DFT results

We ran r²SCAN on ThAu₂ in P6/mmm and found that its density is 15.23 g/cc, its signed distance to the hull of all other phases (positive above) is -62 meV atom⁻¹, its cohesive energy of the solid is 5.04 eV per atom and its total DOS at the Fermi energy is 0.53 per eV per atom.
When RbCoGe₂O₆ in P6₃/mcm (spin-unpolarized) is calculated with r2SCAN+rVV10, the density is 4.59 g/cc and the cohesive energy of the solid is 4.94 eV per atom.
We ran r²SCAN on V₄Mo₂O₁₃ in C2/m and found that its density is 4.38 g/cc, its signed distance to the hull of all other phases (positive above) is 36 meV atom⁻¹, its cohesive energy of the solid is 5.92 eV per atom and its total DOS at the Fermi energy is 0.15 per eV per atom.
We ran r²SCAN on K2Mn3CuP3 in Ama2 and found that its density is 3.71 g/cc, its signed distance to the hull of all other phases (positive above) is 52 meV atom⁻¹ and its cohesive energy of the solid is 3.38 eV per atom.
We ran r2SCAN+rVV10 on Tl₂PbSnTe₄ in I-42m and found that its density is 7.60 g/cc and its cohesive energy of the solid is 3.00 eV per atom.
When RbKMo2F6 in I4/mmm is calculated with r2SCAN+U, the density is 3.89 g/cc and the signed distance to the hull of all other phases (positive above) is 298 meV atom⁻¹.
We ran r²SCAN on spinel ZnCo₂O₄ and found that its density is 6.27 g/cc, its signed distance to the hull of all other phases (positive above) is -73 meV atom⁻¹ and its cohesive energy of the solid is 4.68 eV per atom.
We ran r²SCAN on RbCu(SO4)2 in P321 and found that its density is 3.32 g/cc, its signed distance to the hull of all other phases (positive above) is 57 meV atom⁻¹ and its cohesive energy of the solid is 4.15 eV per atom.